Computed values

Q: What does r2SCAN meta-GGA give for an In atom (bonded to 4 O and 1 H; to 6 O without the defect; 1.92 Å from the defect) at an O vacancy holding one H (charge -1; as H on metal; the missing O was bonded to 1 In, 1 Ga and 2 Zn; nearest metals Zn at 1.7 Å, Zn at 1.8 Å, Ga at 1.8 Å, In at 2.6 Å and Zn at 3.3 Å) in non-crystalline InGaZnO$_{4}$ formed by cooling at 270 kelvin per picosecond (remark: such values missed their lab check, which had only other elements; a learned potential made the glass; it may ionize in a larger cell; metals trap two of the electrons, and in HSE06 such forms are almost never as stable as charge +1)?
A: The ¹¹⁵In C_Q is 213 MHz and the electric-field-gradient (EFG) asymmetry η is 0.08.

Q: What does r2SCAN meta-GGA give for an In atom (neighbours O at 2.05, 2.07, 2.17, 2.23 and 2.29 Å; nearest metal Zn at 3.08 Å; 2.73 Å from the defect) at interstitial H (charge +1; as a hydroxyl; nearest metals Zn at 2.4 Å, In at 2.5 Å, In at 2.6 Å, In at 2.7 Å and In at 2.7 Å) in amorphous oxide with a metal composition of In:Ga:Zn = 4:1:1 (remark: such values missed their lab check, which had only other elements; a learned potential made the glass)?
A: The ¹¹⁵In C_Q is 321 MHz and the electric-field-gradient (EFG) asymmetry η is 0.87.

Task: estimate the LAK on r²SCAN geometries result for an In atom (bonded to 5 O; to 6 O without the defect; 3.14 Å from the defect) at interstitial H (charge -1; as a hydroxyl; nearest metals In at 2.4 Å, In at 2.6 Å, In at 2.6 Å, In at 2.9 Å and In at 3.0 Å) in non-crystalline In-Zn oxide of metal composition In:Zn = 5:1 (remark: such values missed their lab check, which had only other elements; a learned potential made the glass; it may ionize in a larger cell; metals trap two of the electrons, and in HSE06 such forms are almost never as stable as charge +1; includes a lasting rearrangement of the glass).
Answer: ¹¹⁵In C_Q 297 MHz

Q: What does r²SCAN with semicore states give for an In atom (bonded to 6 O at 2.13 to 2.22 Å) in non-crystalline In-Ga oxide of metal composition In:Ga = 3:1 (defect-free quenched configuration #4) (remark: such values missed their lab check, which had only other elements; a learned potential made the glass)?
A: The ¹¹⁵In C_Q is 73 MHz.

Task: estimate the r2SCAN meta-GGA result for an In atom (bonded to 6 O; 4.00 Å from the defect) at an O vacancy holding one H (charge -1; as H on metal; the missing O was bonded to 3 In and 1 Zn; nearest metals In at 1.8 Å, In at 2.0 Å, Zn at 2.1 Å, In at 3.2 Å and In at 3.4 Å) in non-crystalline In-Zn oxide of metal composition In:Zn = 2:1 (remark: such values missed their lab check, which had only other elements; a learned potential made the glass; it may ionize in a larger cell; metals trap two of the electrons, and in HSE06 such forms are almost never as stable as charge +1; includes a lasting rearrangement of the glass).
Answer: ¹¹⁵In C_Q -151 MHz and electric-field-gradient (EFG) asymmetry η 0.59

Task: estimate the HSE06 on r²SCAN geometries result for an In atom (with a share of the trapped electrons; neighbours O at 2.10, 2.18, 2.35 and 2.52 Å; nearest metal Ga at 2.77 Å; 2.86 Å from the defect) at interstitial H (charge -1; as a hydroxyl; nearest metals Ga at 2.4 Å, Zn at 2.6 Å, Ga at 2.6 Å, Ga at 2.6 Å and In at 2.9 Å) in amorphous oxide with a metal composition of In:Ga:Zn = 2:1:1 (remark: such values missed their lab check, which had only other elements; a learned potential made the glass; the structure isn't a minimum in HSE06; metals trap two of the electrons, and in HSE06 such forms are almost never as stable as charge +1; includes a lasting rearrangement of the glass).
Answer: ¹¹⁵In C_Q -430 MHz and electric-field-gradient (EFG) asymmetry η 0.38

Task: estimate the r2SCAN meta-GGA result for an In atom (bonded to 6 O; 3.84 Å from the defect) at an O vacancy (charge +2; the missing O was bonded to 3 In and 1 Zn; nearest metals Zn at 2.3 Å, In at 2.3 Å, In at 2.4 Å, In at 2.7 Å and Zn at 3.1 Å) in amorphous oxide with a metal composition of In:Ga:Zn = 10:1:1 (remark: such values missed their lab check, which had only other elements; a learned potential made the glass).
Answer: ¹¹⁵In C_Q -247 MHz and electric-field-gradient (EFG) asymmetry η 0.65

Task: estimate the HSE06 on r²SCAN geometries result for an In atom (bonded to 5 O; 2.63 Å from the defect) at an O vacancy (charge +2; the missing O was bonded to 2 In and 1 Zn; nearest metals Zn at 2.0 Å, In at 2.3 Å, In at 2.6 Å, Ga at 3.2 Å and Zn at 3.3 Å) in amorphous In-Ga-Zn oxide (In:Ga:Zn = 3:1:2) (remark: such values missed their lab check, which had only other elements; a learned potential made the glass).
Answer: ¹¹⁵In C_Q 358 MHz

Q: What does HSE06 on r²SCAN geometries give for an In atom (bonded to 5 O; 3.16 Å from the defect) at an O vacancy holding one H (charge +1; as H on metal; the missing O was bonded to 1 In and 2 Ga; nearest metals Ga at 1.9 Å, Ga at 2.0 Å, In at 2.3 Å, In at 3.3 Å and Ga at 3.5 Å) in non-crystalline In-Ga oxide of metal composition In:Ga = 1:2 (remark: such values missed their lab check, which had only other elements; a learned potential made the glass)?
A: The ¹¹⁵In C_Q is -211 MHz.

Task: estimate the r2SCAN meta-GGA result for an In atom (bonded to 5 O; to 6 O without the defect; 2.66 Å from the defect) at an O vacancy (charge 0; the missing O was bonded to 3 In and 1 Zn; nearest metals In at 2.0 Å, In at 2.0 Å, In at 2.7 Å, Zn at 2.7 Å and Zn at 2.9 Å) in non-crystalline In-Zn oxide of metal composition In:Zn = 1:3 (remark: such values missed their lab check, which had only other elements; a learned potential made the glass; it may ionize in a larger cell).
Answer: ¹¹⁵In C_Q 250 MHz and electric-field-gradient (EFG) asymmetry η 0.45

Q: What does LAK on r²SCAN geometries give for an In atom (bonded to 5 O; to 6 O without the defect; 2.61 Å from the defect) at an O vacancy (charge 0; the missing O was bonded to 2 In and 3 Zn; nearest metals Zn at 1.7 Å, In at 2.0 Å, Zn at 2.2 Å, Zn at 2.6 Å and In at 2.6 Å) in non-crystalline In-Zn oxide of metal composition In:Zn = 1:1 (remark: such values missed their lab check, which had only other elements; a learned potential made the glass)?
A: The ¹¹⁵In C_Q is 147 MHz.

Q: What does HSE06 on r²SCAN geometries give for an In atom (bonded to 6 O at 2.12 to 2.44 Å) in amorphous oxide with a metal composition of In:Ga:Zn = 5:1:3 (defect-free quenched configuration #3) (remark: such values missed their lab check, which had only other elements; a learned potential made the glass)?
A: The ¹¹⁵In C_Q is 211 MHz.

Q: What does HSE06 on r²SCAN geometries give for an In atom (neighbours O at 2.10, 2.16, 2.16, 2.27 and 2.36 Å; H at 1.84 Å; nearest metal Ga at 2.85 Å; 1.84 Å from the defect) at an O vacancy holding two H (charge 0; as two H on metals; the missing O was bonded to 3 In and 1 Zn; nearest metals Zn at 2.1 Å, In at 2.2 Å, In at 2.3 Å, In at 2.5 Å and Zn at 3.1 Å) in amorphous oxide with a metal composition of In:Ga:Zn = 4:2:3 (remark: such values missed their lab check, which had only other elements; a learned potential made the glass)?
A: The ¹¹⁵In C_Q is -271 MHz and the electric-field-gradient (EFG) asymmetry η is 0.88.